## TiDySbO$_6$ (space group P312)
DFT (r2SCAN) results
remark: 4f moments left out
net spin moment: 0.00 μB/atom

## B2 ZnCu
DFT (r2SCAN) results
net spin moment: 0.00 μB/atom

## Sc2SnTe4 (space group R-3m)
r2SCAN+rVV10 results
net spin moment: 0.00 μB/atom

## GaCu$_3$ (space group I4/mmm)
DFT (r2SCAN) results
net spin moment: 0.00 μB/atom

## κ-CoMo$_4$Zr$_9$
DFT (r2SCAN) results
net spin moment: 0.00 μB/atom

## cubic lanthana (space group Ia$\bar{3}$)
hybrid DFT (HSE06) results
net spin moment: 0.00 μB/atom

## BaAg2GeTe4 (space group I222)
hybrid DFT (HSE06) results
net spin moment: 0.00 μB/atom

## VMnO$_4$ (space group Cmcm)
DFT (r2SCAN) results
net spin moment: 0.00 μB/atom

## BaLi$_2$GeTe$_4$ (space group I$\bar{4}$2m)
DFT (r2SCAN) results
net spin moment: 0.00 μB/atom

## strontium triarsenide (space group C2/m)
DFT (r2SCAN) results
net spin moment: 0.00 μB/atom

## CdC$_6$O$_2$N$_{10}$H$_8$ (space group Fdd2)
r2SCAN+rVV10 results
net spin moment: 0.00 μB/atom

## Sn$_3$PO$_4$F$_3$ (space group R3)
hybrid DFT (HSE06) results
net spin moment: 0.00 μB/atom